According to HSE06 hybrid DFT, the sulfur-decorated oxygen vacancy close to the a-Al2O3/bixbyite-In2O3(001) interface (0.1 Å into the amorphous Al2O3 from interface 1) (remark: one site in one model; this method missed its lab check) has a transition level above valence band of bixbyite In2O3 (+2/0) of 1.87 eV.